Simulation summary

r2SCAN+rVV10 predicts that the tetragonal GeO2(100)/MoSe2(0001) interface has a work of separation (WoS) of 0.317 J/m^2, a minimum interfacial distance of 3.15 angstrom and an interfacial dipole of 0.482 eV.